Calculated properties

formula	case	method	remark	result
free-standing (100) slab of tetragonal (P42/nmc) HfO2 with 8 cation layers	hkl in the 3.6 × 3.6 × 5.2 Å cell setting, O → 2 F substitution at a coverage of 1 per 37 Å² on each surface	PBEsol on r2SCAN+rVV10 geometries	not checked against measurements; it may have no barrier to the lower form; only metastable	surface energy γ (mean of both faces, relative to the crystal and free HF and H2O at 0 K) 0.33 J/m2; abs. face-to-face vacuum-level offset 0.00 eV
SiO2 on 4H-SiC(11-20)	Si atom (bonded to 2 O at 1.62 to 1.79 Å and 2 C at 1.82 to 1.83 Å; 1.7 Å from the defect's centre; 0.8 Å into the 4H-SiC from the interface) at a C vacancy (charge +2; 0.8 Å into the 4H-SiC from the interface) in a stack	PBEsol ΔSCF on HSE06 geometries	atoms' shifts narrowly missed their lab check; one small model of the interface; atoms move off their sites; the frozen core made Si's shifts 12% too large in test molecules	EB(Si 2p, with defect) − EB(Si 2p, same atom without defect) 2.24 eV; initial-state contribution to the Si 2p core-level shift relative to the same atom without the defect 2.10 eV; core-hole screening contribution to the Si 2p shift with respect to the same atom in the absence of the defect 0.14 eV
CHCHC adsorbed on Al-terminated Ni2Al3(10-11)	-	r2SCAN+rVV10//rev-vdW-DF2	the same calculation in rev-vdW-DF2 missed its lab check	formation energy w.r.t. CH4(g) + H2(g) 3.46 eV
amorphous gallium-zinc oxide (1:5 Ga:Zn)	O atom (bonded to 3 Zn; 3.91 Å from the defect) at interstitial H (charge -1; as a hydroxyl; nearest metals Zn at 2.4 Å, Zn at 2.5 Å, Zn at 2.5 Å, Zn at 2.8 Å and Zn at 3.1 Å)	HSE06 on r2SCAN geometries	such values missed their lab check; a learned potential made the glass; it may ionize in a larger cell; metals trap two of the electrons, and in HSE06 such forms are almost never as stable as charge +1	¹⁷O QCC (C_Q) 4.83 MHz